DFT results

rVV10 gives NbW2S3Te3 in Cm a density of electronic states g(E) within roughly 0.4 eV on either side of the Fermi level of 0.370 states/eV per atom.
vdW-DF2 gives a neutral copper-on-zirconium antisite in CaZrCu₂ in P4/mmm (32-site supercell) a density of electronic states g(E) within roughly 0.4 eV on either side of the Fermi level of 0.797 states/eV per atom.
r²SCAN gives a neutral vacant iridium site in V₃Ir in Fm3̄m (32-site supercell) a density of electronic states g(E) within roughly 0.4 eV on either side of the Fermi level of 0.701 states/eV per atom.
r2SCAN+rVV10 predicts that a neutral vacant titanium site (site 2 of 2) in Ti₄InN₂S in P6̄m2 (32-site supercell) has a density of electronic states g(E) within roughly 0.4 eV on either side of the Fermi level of 0.458 states/eV per atom.
r2SCAN+D3(BJ) predicts that a neutral Hf vacancy in HfZrTiTe6 in P3m1 (36-atom cell) has a density of electronic states g(E) within roughly 0.4 eV on either side of the Fermi level of 0.443 states/eV per atom.
HSE gives TiRuSi in Pnma a density of electronic states g(E) within roughly 0.4 eV on either side of the Fermi level of 0.197 states/eV per atom.
DFT-LDA predicts that Ta substituting for Ca in Ba4SrCa2 in R-3m (25% Ta) has a density of electronic states g(E) within roughly 0.4 eV on either side of the Fermi level of 1.679 states/eV per atom.
BLYP predicts that Ni substituting for Cu in ZrRh2Cu in Fm-3m (1 in 8) has a density of electronic states g(E) within roughly 0.4 eV on either side of the Fermi level of 0.719 states/eV per atom, a spin polarization around the Fermi energy of -9.51 %, a total spin magnetic moment of the cell of 1.799 μ_B and a maximum local spin moment of 0.729 μ_B.
AM05 predicts that N substituting for C in Hf2Ru6C in Fm-3m (1 in 4) has a density of electronic states g(E) within roughly 0.4 eV on either side of the Fermi level of 1.017 states/eV per atom.
r2SCAN+rVV10 gives a neutral vacant cobalt site (11-fold site) in Co₂PtCu₄Al₃ in P3m1 (30-site supercell) a density of electronic states g(E) within roughly 0.4 eV on either side of the Fermi level of 0.459 states/eV per atom, a spin polarization around the Fermi energy of -23.55 %, a total spin magnetic moment of the cell of 8.509 μ_B and a maximum local spin moment of 1.854 μ_B.
rMS-RPBEl predicts that Be substituting for Si in A15 V3Si in Pm-3n (1 in 8) has a density of electronic states g(E) within roughly 0.4 eV on either side of the Fermi level of 1.249 states/eV per atom.
r²SCAN gives a neutral aluminum self-interstitial in LaInAl in P31m (27-site supercell) (remark: doubtful: the cells may differ in a second way, such as a distortion that only some of them made, so their differences needn't come from the stated change) a density of electronic states g(E) within roughly 0.4 eV on either side of the Fermi level of 0.414 states/eV per atom.
DFT-LDA gives a neutral vacant rhodium site in anti-NiAs-type RhB (32-site supercell) a density of electronic states g(E) within roughly 0.4 eV on either side of the Fermi level of 0.189 states/eV per atom.
HSE gives a neutral vacant ruthenium site in a sheet of RuTlOCl₄ (28-site supercell) a density of electronic states g(E) within roughly 0.4 eV on either side of the Fermi level of 0.343 states/eV per atom.
HSE predicts that a neutral vacant iridium site in Ir₂RhAl₃ in P4/mmm (24-site supercell) has a density of electronic states g(E) within roughly 0.4 eV on either side of the Fermi level of 0.208 states/eV per atom.
vdW-DF predicts that a neutral tungsten-on-tantalum antisite (site 4 of 5) in Ta₁₄WMo in P4/mmm (32-site supercell) has a density of electronic states g(E) within roughly 0.4 eV on either side of the Fermi level of 1.182 states/eV per atom.
r²SCAN gives tantalum replacing ruthenium in Ru₂Al₃ in I4/mmm (1 in every 10 substituted) a density of electronic states g(E) within roughly 0.4 eV on either side of the Fermi level of 0.258 states/eV per atom.
HSE gives a neutral Sn-on-Sr antisite in SrCu2SnSb2 in P-3m1 (24-atom cell) (remark: doubtful) a density of electronic states g(E) within roughly 0.4 eV on either side of the Fermi level of 0.166 states/eV per atom.
GGA-PBEsol gives palladium replacing silicon in Hf₂Si in I4/mcm (1 in every 8 substituted) a density of electronic states g(E) within roughly 0.4 eV on either side of the Fermi level of 0.652 states/eV per atom.
r²SCAN predicts that iron replacing nickel (site 5 of 5) in CoNi₅ in Amm2 (1 in every 30 substituted) has a density of electronic states g(E) within roughly 0.4 eV on either side of the Fermi level of 1.157 states/eV per atom, a spin polarization around the Fermi energy of -74.66 %, a total spin magnetic moment of the cell of 34.67 μ_B and a maximum local spin moment of 3.122 μ_B.
r²SCAN gives Ru₂PtGa₃ in P4/mmm a density of electronic states g(E) within roughly 0.4 eV on either side of the Fermi level of 0.442 states/eV per atom.
SG4 gives BaRhIrSn₂ in F222 a density of electronic states g(E) within roughly 0.4 eV on either side of the Fermi level of 0.506 states/eV per atom.
GGA-PBEsol predicts that a neutral gold-on-lanthanum antisite in LaCuAuGe₂ in I4̄m2 (25-site supercell) has a density of electronic states g(E) within roughly 0.4 eV on either side of the Fermi level of 0.328 states/eV per atom.
HSE12 predicts that Mo substituting for V in VIr3 in Pm-3m (1 in 8) has a density of electronic states g(E) within roughly 0.4 eV on either side of the Fermi level of 0.323 states/eV per atom.